compound; symmetry; system; functional; result
HfSnSe2Te2; -; sheet, +3% biaxial strain in its plane; PBE; "mean distance to the nearest neighbour 2.753 Å; height between the outermost atoms 3.371 Å; shortest distance from Sn to its first shell of neighbours 2.797 Å; longest distance from Sn to its first shell of neighbours 3.327 Å"
ordered YSc0.5In0.5N2; R3m, no. 160; (0001) in-plane biaxial strain of -4.5%, no out-of-plane cell relaxation; PBE; "mean distance to the nearest neighbour 2.289 Å; shortest distance from In to its first shell of neighbours 2.294 Å; longest distance from In to its first shell of neighbours 2.316 Å"
ordered Cd0.125Hg0.125Zn0.75S; P3m1, no. 156; sheared by +2.25% between the [11-20] and [1-100] axes; PBEsol; "mean distance to the nearest neighbour 2.351 Å; shortest distance from Cd to its first shell of neighbours 2.470 Å; longest distance from Cd to its first shell of neighbours 2.493 Å"
Hf2N2O; Cm; +6.75% shear strain between [010] and [100]; PBEsol; "mean distance to the nearest neighbour 2.089 Å; shortest distance from Hf to its first shell of neighbours 2.030 Å; longest distance from Hf to its first shell of neighbours 2.678 Å"
Sr2TiSnO6; Pmm2, no. 25; keeping the Ba2TiSnO6 lattice; PBEsol; "mean distance to the nearest neighbour 2.099 Å; mean distance from the Sr site to its 12 nearest neighbours 2.876 Å"
VZr3N4; Cmmm; on the lattice of HfZr3N4; PBE; "mean distance to the nearest neighbour 2.279 Å; mean distance from the V site to its 6 nearest neighbours 2.268 Å"
K3Cu3As2; R-3m, no. 166; (0001) in-plane biaxial strain of +3%, no out-of-plane cell relaxation; r2SCAN; "mean distance to the nearest neighbour 2.788 Å; shortest distance from K to its first shell of neighbours 3.411 Å; longest distance from K to its first shell of neighbours 3.870 Å"
CoNiF4; Cmmm, no. 65; sheared by +3.6% between the [001] and [010] axes; PBE; "mean distance to the nearest neighbour 2.022 Å; shortest distance from Co to its first shell of neighbours 2.026 Å; longest distance from Co to its first shell of neighbours 2.074 Å"
TiMoTe4; -; sheet; PBEsol; "mean distance to the nearest neighbour 2.723 Å; height between the outermost atoms 3.718 Å; lattice constant a 3.372 Å; lattice constant b 6.282 Å; mean distance from the Ti site to its 6 nearest neighbours 2.748 Å"
NiAs2O6; P-31m, no. 162; (0001) in-plane biaxial strain of +2%, no out-of-plane cell relaxation; PBE; "mean distance to the nearest neighbour 1.917 Å; shortest distance from O to its first shell of neighbours 1.886 Å; longest distance from O to its first shell of neighbours 1.886 Å"
W2S3Se; -; sheet, +3% uniaxial strain along a shortest lattice vector, other dimensions held; LDA; "mean distance to the nearest neighbour 2.399 Å; height between the outermost atoms 3.236 Å; shortest distance from S to its first shell of neighbours 2.372 Å; longest distance from S to its first shell of neighbours 2.406 Å"
CuGaW2O8; P2, no. 3; sheared by +2.25% between the [001] and [010] axes; PBEsol; "mean distance to the nearest neighbour 1.888 Å; shortest distance from Cu to its first shell of neighbours 2.030 Å; longest distance from Cu to its first shell of neighbours 2.210 Å"
ordered In0.75Al0.25As; Cm, no. 8; sheared by +0.75% between the [001] and [010] axes; LDA; "mean distance to the nearest neighbour 2.517 Å; shortest distance from As to its first shell of neighbours 2.437 Å; longest distance from As to its first shell of neighbours 2.628 Å"
Hf4Zr2C3N3; Cm, no. 8; (010) in-plane biaxial strain of +2.4%, no out-of-plane cell relaxation; PBE; "mean distance to the nearest neighbour 2.307 Å; shortest distance from Zr to its first shell of neighbours 2.314 Å; longest distance from Zr to its first shell of neighbours 2.450 Å"
NbW4; Fmmm, no. 69; uniaxial ε_[010] = -3%, ε⊥ = 0; PBEsol; "mean distance to the nearest neighbour 2.691 Å; shortest distance from Nb to its first shell of neighbours 2.691 Å; longest distance from Nb to its first shell of neighbours 2.795 Å"
ScPb2BiO6; Fm-3m; -; PBE; "mean distance to the nearest neighbour 2.256 Å; lattice constant a 8.345 Å"
Sr3HfTi2O9; P4/mmm; +2.4% uniaxial strain along [001], other dimensions held; r2SCAN; "mean distance to the nearest neighbour 2.149 Å; shortest distance from O to its first shell of neighbours 1.968 Å; longest distance from O to its first shell of neighbours 2.133 Å"
MoSe2; -; sheet, keeping the MoS2 lattice; PBE; "mean distance to the nearest neighbour 2.517 Å; height between the outermost atoms 3.439 Å; mean distance from the Se site to its 3 nearest neighbours 2.517 Å"
WSTe; P-6m2; +3% uniaxial strain along [1-100], other dimensions held; PBE+D3(BJ); "mean distance to the nearest neighbour 2.573 Å; shortest distance from Te to its first shell of neighbours 2.700 Å; longest distance from Te to its first shell of neighbours 2.714 Å"
IrCu3Al8; C222; +3% biaxial strain in the (001) plane, other dimensions held; r2SCAN; "mean distance to the nearest neighbour 2.570 Å; shortest distance from Ir to its first shell of neighbours 2.503 Å; longest distance from Ir to its first shell of neighbours 2.624 Å"
AgGaSeS; I212121, no. 24; (001) in-plane biaxial strain of -3%, no out-of-plane cell relaxation; r2SCAN; "mean distance to the nearest neighbour 2.342 Å; shortest distance from S to its first shell of neighbours 2.266 Å; longest distance from S to its first shell of neighbours 2.468 Å"
Hf2MnNi; P4/mmm, no. 123; keeping the Hf2RuNi lattice; PBEsol; "mean distance to the nearest neighbour 2.733 Å; mean distance from the Mn site to its 8 nearest neighbours 2.718 Å"
SnVGe2; P-4m2, no. 115; keeping the SnSiGe2 lattice; PBEsol; "mean distance to the nearest neighbour 2.465 Å; mean distance from the V site to its 4 nearest neighbours 2.404 Å"
Hf2ZrSiO8; P2; on the lattice of Hf2ZrTiO8; r2SCAN; "mean distance to the nearest neighbour 1.951 Å; mean distance from the Si site to its 6 nearest neighbours 1.875 Å"